First-principles data

At the r²SCAN level, interstitial H at the perfect screw dislocation in GaAs (space group F-43m) (Burgers vector 1/2⟨110⟩, line along ⟨110⟩, core structure: glide set, reconstructed with a double period, one defect per 16.0 Å of line) shows a d_NN(H) at the dislocation core, q = +1 of 1.78 Å, a Löwdin atomic charge of H at the dislocation core (defect charge state +1) of -0.11 e, a distance from the dislocation core center to the most stable site, q = +1 of 0.9 Å and a percentage excess in Voronoi volume, in the pristine core, at its preferred site in charge state +1 of 3.7 %.